{"compound": "MnYbFrSe3", "space_group": "No. 63", "method": "r2SCAN+rVV10", "density of states at the Fermi level [per eV per atom]": 0.56}
{"compound": "UCuF6", "space_group": "No. 2", "method": "HSE06", "calculated energy band gap [eV]": 2.07}
{"compound": "Pt4Rh2Ta", "space_group": "No. 12", "method": "r²SCAN", "CIELAB lightness": 85, "CIELAB a* (+ red, − green)": 1, "b* coordinate in CIELAB colour space": 3, "colour coordinate C* (CIELAB)": 3}
{"compound": "SnTlRbS3", "space_group": "No. 63", "method": "r2SCAN+rVV10", "mean atoms-in-molecules (AIM) charge on Rb [e]": 0.82, "mean atoms-in-molecules (AIM) charge on Tl [e]": 0.64, "mean atoms-in-molecules (AIM) charge on Sn [e]": 1.54, "mean atoms-in-molecules (AIM) charge on S [e]": -1.00}
{"compound": "C8H12N6O4", "space_group": "P21/c", "method": "r2SCAN+rVV10", "CBM effective mass [m₀]": 3.90}
{"compound": "BaIr2O6", "space_group": "R3", "method": "r²SCAN", "bulk modulus B0 [GPa]": 90}
{"compound": "CoPt9Zn2", "space_group": "P4/mmm", "method": "r²SCAN", "EFG Vzz (Co) [×10²¹ V/m²]": -2.88, "EFG asymmetry (Co)": 0.00, "absolute value of the nuclear quadrupole coupling constant of cobalt [MHz]": 29.3, "highest Co NQR frequency [MHz]": 6.28, "EFG Vzz (Zn) [×10²¹ V/m²]": 0.10, "EFG asymmetry (Zn)": 0.00}
{"compound": "Ca2Nb3Ge4", "space_group": "P21/c", "method": "r²SCAN", "closest Nb–Ge contact distance [Å]": 2.59, "NN Ge–Ge separation [Å]": 2.61, "closest Ca–Ge contact distance [Å]": 2.88}
{"compound": "SrCaAl2", "space_group": "Amm2", "method": "r²SCAN", "width of the hyperbolic frequency range [eV]": 0.00, "mean ε2 over 800–2500 nm (interband only, no Drude term)": 21}
{"compound": "SnAu6CuSr2", "space_group": "No. 12", "method": "r²SCAN", "ωp [eV]": 3.98, "√⟨v_F²⟩ [×10⁵ m/s]": 6.58, "product of electrical resistivity ρ and carrier mean free path λ [×10⁻¹⁶ Ω m²]": 21.6, "min. plasma freq. [eV]": 2.79, "maximum plasma energy ħω_p [eV]": 4.94, "ρ0λ along the best axis [×10⁻¹⁶ Ω m²]": 14.5}
{"compound": "In2GeS4", "space_group": "Pnma", "method": "r²SCAN", "In 5s orbital occupancy per atom": 0.9, "mean energy of the filled indium 5s states measured from the valence band edge [eV]": -6.67, "In 5p orbital occupancy per atom": 1.5, "Ge 4s orbital occupancy per atom": 1.8, "mean energy of the filled germanium 4s states measured from the valence band edge [eV]": -6.47, "Ge 4p orbital occupancy per atom": 1.8}
{"compound": "MnGe2Br6", "space_group": "No. 12", "method": "r2SCAN+U+rVV10", "m*_DOS,h [m₀]": 2.3, "effective density of states at the valence band edge at 300 K [per cm³]": 9e+19, "energy separation to the next valence band of the same spin [eV]": 0.04}
{"compound": "Ti2AuGa3", "space_group": "Imm2", "method": "r²SCAN", "CIELAB lightness": 75, "CIELAB a* (+ red, − green)": 0.00, "b* coordinate in CIELAB colour space": 1, "colour coordinate C* (CIELAB)": 1}
{"compound": "AlRb3H6", "space_group": "No. 225", "method": "r²SCAN", "enthalpy of formation [eV per atom]": -0.29}
{"compound": "FrKN4", "space_group": "I41/amd", "method": "r²SCAN", "net spin moment μS from a spin-orbit calculation [μB per formula unit]": 1.59}
{"compound": "NiRhZnSn", "space_group": "F-43m", "method": "r²SCAN", "mean atoms-in-molecules (AIM) charge on Ni [e]": -0.18, "mean atoms-in-molecules (AIM) charge on Rh [e]": -0.81, "mean atoms-in-molecules (AIM) charge on Zn [e]": 0.42, "mean atoms-in-molecules (AIM) charge on Sn [e]": 0.57}
{"compound": "CsMnFe2Br8", "space_group": "Cm", "method": "r2SCAN+U+rVV10", "local magnetic moment on Mn [μ_B]": -4.46}
{"compound": "Pt2Mn", "space_group": "No. 63", "method": "r²SCAN", "Bader volume averaged over Mn sites [Å³]": 10.0, "Bader volume averaged over Pt sites [Å³]": 17.4}
{"compound": "KLiMnSe2", "space_group": "I-4m2", "method": "r²SCAN", "K 3p orbital occupancy per atom": 6.0, "mean energy of the filled potassium 3p states measured from the valence band edge [eV]": -14.01, "Mn 3d orbital occupancy per atom": 5.4, "mean energy of the filled manganese 3d states measured from the valence band edge [eV]": -2.57, "Se 4p orbital occupancy per atom": 5.2, "mean energy of the filled selenium 4p states measured from the valence band edge [eV]": -2.19}
{"compound": "IrCo2MgC", "space_group": "No. 123", "method": "r²SCAN", "C_abs/V of a small sphere in water (400–700 nm) [μm²/μm³]": 18, "C_abs/V of a small sphere in water (700–1350 nm) [μm²/μm³]": 3.9}
{"compound": "Pd12AuSn3", "space_group": "P4/mmm", "method": "r²SCAN", "closest Pd–Sn contact distance [Å]": 2.77, "NN Pd–Pd separation [Å]": 2.81, "closest Pd–Au contact distance [Å]": 2.82}
{"compound": "C21H25NO6", "space_group": "P1", "method": "r2SCAN+rVV10", "enthalpy of formation [eV per atom]": -0.27}
{"compound": "V5ScSi5", "space_group": "No. 12", "method": "r²SCAN", "3d-projected local density of states at the Fermi level per eV per scandium atom": 0.32, "3d-projected local density of states at the Fermi level per eV per vanadium atom": 0.99, "3p-projected local density of states at the Fermi level per eV per silicon atom": 0.053}
{"compound": "Nb3Mo3Al2", "space_group": "R32", "method": "r²SCAN", "density of states at the Fermi level [per eV per atom]": 0.94}